First-principles data

HSE predicts that LuOF (space group F-43m) has a volume of 12.4 Å³ per atom.